First-principles data

| Formula | Space group | Functional | Result |
|---|---|---|---|
| CaCoIn4 | Pmma | r2SCAN | number of electrons in occupied 3d states per Co atom 8.0; occupied Co 3d band center relative to the Fermi level -1.36 eV; number of electrons in occupied 5s states per In atom 1.2; occupied In 5s band center relative to the Fermi level -5.56 eV; number of electrons in occupied 5p states per In atom 2.3; occupied In 5p band center relative to the Fermi level -3.10 eV |
| orthorhombic ScCo₆Ge₆ | Imm2 | r2SCAN | number of electrons in occupied 4p states per Ge atom 2.9; occupied Ge 4p band center relative to the Fermi level -4.30 eV |
| hexagonal CrNiGe | P6̄2m | r2SCAN | number of electrons in occupied 4p states per Ge atom 3.2; occupied Ge 4p band center relative to the Fermi level -3.94 eV |
| Cd5(BO3)3Cl | Cm | r2SCAN | number of electrons in occupied 3p states per Cl atom 5.6; normalized first moment of the occupied Cl 3p projected density of states about the VBM -3.08 eV |
| cubic Ba₂CaRuO₆ | Fm3̄m | r2SCAN | number of electrons in occupied 5p states per Ba atom 5.9; occupied Ba 5p band center relative to the Fermi level -11.43 eV; number of electrons in occupied 4d states per Ru atom 5.4; occupied Ru 4d band center relative to the Fermi level -4.92 eV; number of electrons in occupied 2p states per O atom 5.1; occupied O 2p band center relative to the Fermi level -2.52 eV |
| Cs3NaW2O8 | P-3m1 | r2SCAN | number of electrons in occupied 5p states per Cs atom 5.9; normalized first moment of the occupied Cs 5p projected density of states about the VBM -5.77 eV; number of electrons in occupied 5d states per W atom 3.2; normalized first moment of the occupied W 5d projected density of states about the VBM -2.83 eV; number of electrons in occupied 2p states per O atom 4.9; normalized first moment of the occupied O 2p projected density of states about the VBM -1.34 eV |
| tetragonal La₂RhPt₃Sn₄ | P4̄m2 | r2SCAN | number of electrons in occupied 5d states per Pt atom 9.0; occupied Pt 5d band center relative to the Fermi level -3.71 eV; number of electrons in occupied 5s states per Sn atom 1.4; occupied Sn 5s band center relative to the Fermi level -8.02 eV; number of electrons in occupied 5p states per Sn atom 2.7; occupied Sn 5p band center relative to the Fermi level -3.41 eV |
| orthorhombic Cs₂SrMgSb₂ | Ibam | r²SCAN+rVV10 | number of electrons in occupied 5p states per Cs atom 6.0; normalized first moment of the occupied Cs 5p projected density of states about the VBM -9.38 eV; number of electrons in occupied 5s states per Sb atom 1.8; normalized first moment of the occupied Sb 5s projected density of states about the VBM -7.70 eV; number of electrons in occupied 5p states per Sb atom 4.9; normalized first moment of the occupied Sb 5p projected density of states about the VBM -0.82 eV |
| hexagonal URhIn | P6̄2m | r2SCAN | number of electrons in occupied 6d states per U atom 2.6; occupied U 6d band center relative to the Fermi level -2.54 eV; number of electrons in occupied 5f states per U atom 2.9; occupied U 5f band center relative to the Fermi level -0.69 eV; number of electrons in occupied 4d states per Rh atom 8.2; occupied Rh 4d band center relative to the Fermi level -2.64 eV |
| triclinic C₂₂H₈F₈I₄ | P1̄ | r²SCAN+rVV10 | number of electrons in occupied 2p states per F atom 5.2; normalized first moment of the occupied F 2p projected density of states about the VBM -6.60 eV |
| triclinic C₉H₁₃CuN₄S₄ | P1̄ | r²SCAN+rVV10 | number of electrons in occupied 3d states per Cu atom 9.3; normalized first moment of the occupied Cu 3d projected density of states about the VBM -3.56 eV; number of electrons in occupied 2p states per C atom 2.7; normalized first moment of the occupied C 2p projected density of states about the VBM -5.54 eV; number of electrons in occupied 2p states per N atom 3.3; normalized first moment of the occupied N 2p projected density of states about the VBM -5.22 eV |
| monoclinic Tl₅GaBr₆ | C2/m | r²SCAN+rVV10 | number of electrons in occupied 6s states per Tl atom 1.9; normalized first moment of the occupied Tl 6s projected density of states about the VBM -4.12 eV; number of electrons in occupied 6p states per Tl atom 0.8; number of electrons in occupied 4s states per Ga atom 1.9; normalized first moment of the occupied Ga 4s projected density of states about the VBM -3.21 eV; number of electrons in occupied 4p states per Ga atom 0.9 |
| LuNbO4 | P2/c | r2SCAN | number of electrons in occupied 2p states per O atom 4.9; normalized first moment of the occupied O 2p projected density of states about the VBM -2.34 eV |
| tetragonal MgGa₆ | P4/mmm | r2SCAN | number of electrons in occupied 4s states per Ga atom 1.2; occupied Ga 4s band center relative to the Fermi level -5.76 eV; number of electrons in occupied 4p states per Ga atom 2.0; occupied Ga 4p band center relative to the Fermi level -3.98 eV |
| C8H20Cl3NPd | C2/m | r²SCAN+rVV10 | number of electrons in occupied 2p states per C atom 3.1; normalized first moment of the occupied C 2p projected density of states about the VBM -4.83 eV; number of electrons in occupied 3p states per Cl atom 5.5; normalized first moment of the occupied Cl 3p projected density of states about the VBM -2.23 eV |
| Hf2TiIn3 | Cmmm | r2SCAN | number of electrons in occupied 5p states per In atom 2.3; occupied In 5p band center relative to the Fermi level -3.21 eV |
| C11H13NO3S | P-1 | r²SCAN+rVV10 | number of electrons in occupied 2p states per N atom 3.7; normalized first moment of the occupied N 2p projected density of states about the VBM -4.76 eV; number of electrons in occupied 3p states per S atom 1.7; normalized first moment of the occupied S 3p projected density of states about the VBM -7.03 eV |
| monoclinic Ba₆TeSe₅ | C2/m | r²SCAN+rVV10 | number of electrons in occupied 5p states per Ba atom 6.0; normalized first moment of the occupied Ba 5p projected density of states about the VBM -12.10 eV; number of electrons in occupied 5s states per Te atom 1.8; normalized first moment of the occupied Te 5s projected density of states about the VBM -8.96 eV; number of electrons in occupied 5p states per Te atom 5.4; normalized first moment of the occupied Te 5p projected density of states about the VBM -0.69 eV |
| monoclinic RbCd(SCN)₃ | P2₁/c | r2SCAN | number of electrons in occupied 4p states per Rb atom 6.0; normalized first moment of the occupied Rb 4p projected density of states about the VBM -9.60 eV; number of electrons in occupied 4d states per Cd atom 10; normalized first moment of the occupied Cd 4d projected density of states about the VBM -7.08 eV; number of electrons in occupied 2p states per C atom 2.1; normalized first moment of the occupied C 2p projected density of states about the VBM -3.83 eV |
| orthorhombic LiLa₂MnSe₅ | Cmc2₁ | r2SCAN | number of electrons in occupied 5d states per La atom 1.8; number of electrons in occupied 4f states per La atom 0.2; normalized first moment of the occupied La 4f projected density of states about the VBM -1.57 eV; number of electrons in occupied 3d states per Mn atom 5.3; normalized first moment of the occupied Mn 3d projected density of states about the VBM -3.04 eV; number of electrons in occupied 4p states per Se atom 4.7 |
| hexagonal Nb₃Ir₂In₃ | P6̄2m | r2SCAN | number of electrons in occupied 4d states per Nb atom 4.2; occupied Nb 4d band center relative to the Fermi level -2.69 eV; number of electrons in occupied 5d states per Ir atom 7.9; occupied Ir 5d band center relative to the Fermi level -3.43 eV; number of electrons in occupied 5s states per In atom 1.0; occupied In 5s band center relative to the Fermi level -6.53 eV |
| KSbF6 | P42/mcm | r2SCAN | number of electrons in occupied 3p states per K atom 6.0; normalized first moment of the occupied K 3p projected density of states about the VBM -8.46 eV; number of electrons in occupied 5s states per Sb atom 0.6; normalized first moment of the occupied Sb 5s projected density of states about the VBM -6.41 eV; number of electrons in occupied 5p states per Sb atom 0.8; normalized first moment of the occupied Sb 5p projected density of states about the VBM -3.36 eV |
| triclinic C₈H₅BrO₄ | P1̄ | r²SCAN+rVV10 | number of electrons in occupied 4p states per Br atom 5.0; normalized first moment of the occupied Br 4p projected density of states about the VBM -1.64 eV |
| tetragonal CrNi₇As₂Te₂ | I4/mmm | r2SCAN | number of electrons in occupied 4p states per As atom 3.7; occupied As 4p band center relative to the Fermi level -3.94 eV; number of electrons in occupied 5s states per Te atom 1.9; occupied Te 5s band center relative to the Fermi level -12.05 eV; number of electrons in occupied 5p states per Te atom 4.2; occupied Te 5p band center relative to the Fermi level -4.11 eV |
| orthorhombic Rb₂GaNpS₅ | Cmc2₁ | r²SCAN+rVV10 | number of electrons in occupied 5f states per Np atom 3.9; normalized first moment of the occupied Np 5f projected density of states about the VBM -1.52 eV; number of electrons in occupied 3p states per S atom 4.6; normalized first moment of the occupied S 3p projected density of states about the VBM -2.26 eV |
| monoclinic Ba₃Zn₂Al₄ | C2/m | r2SCAN | number of electrons in occupied 5p states per Ba atom 6.0; occupied Ba 5p band center relative to the Fermi level -13.92 eV; number of electrons in occupied 3d states per Zn atom 10; occupied Zn 3d band center relative to the Fermi level -7.34 eV; number of electrons in occupied 3p states per Al atom 3.0; occupied Al 3p band center relative to the Fermi level -1.89 eV |
| Sc5Sn4 | P63/mcm | r2SCAN | number of electrons in occupied 3d states per Sc atom 1.9; occupied Sc 3d band center relative to the Fermi level -1.49 eV; number of electrons in occupied 5s states per Sn atom 1.4; occupied Sn 5s band center relative to the Fermi level -7.50 eV; number of electrons in occupied 5p states per Sn atom 3.2; occupied Sn 5p band center relative to the Fermi level -2.36 eV |
| tetragonal La₃AcCu₂O₈ | P4mm | r²SCAN+U | number of electrons in occupied 6d states per Ac atom 1.2; normalized first moment of the occupied Ac 6d projected density of states about the VBM -2.02 eV; number of electrons in occupied 5f states per Ac atom 0.5; normalized first moment of the occupied Ac 5f projected density of states about the VBM -1.41 eV; number of electrons in occupied 2p states per O atom 4.8; normalized first moment of the occupied O 2p projected density of states about the VBM -1.58 eV |
| triclinic C₃₂H₂₈N₂O₆S₂ | P1̄ | r²SCAN+rVV10 | number of electrons in occupied 2p states per C atom 2.7; normalized first moment of the occupied C 2p projected density of states about the VBM -5.57 eV; number of electrons in occupied 1s states per H atom 0.7; normalized first moment of the occupied H 1s projected density of states about the VBM -5.99 eV; number of electrons in occupied 2p states per O atom 4.4; normalized first moment of the occupied O 2p projected density of states about the VBM -4.68 eV |
| Tl3Pu2TiS6 | C2/m | r2SCAN | number of electrons in occupied 3d states per Ti atom 2.6; normalized first moment of the occupied Ti 3d projected density of states about the VBM -2.52 eV; number of electrons in occupied 3p states per S atom 4.6; normalized first moment of the occupied S 3p projected density of states about the VBM -3.37 eV |
| monoclinic Y₂Sc | Cm | r2SCAN | number of electrons in occupied 4d states per Y atom 2.1; occupied Y 4d band center relative to the Fermi level -1.03 eV; number of electrons in occupied 3d states per Sc atom 1.7; occupied Sc 3d band center relative to the Fermi level -0.84 eV |
| cubic Sr₂AlUO₆ | Fm3̄m | r²SCAN+U | number of electrons in occupied 2p states per O atom 4.9; normalized first moment of the occupied O 2p projected density of states about the VBM -3.11 eV |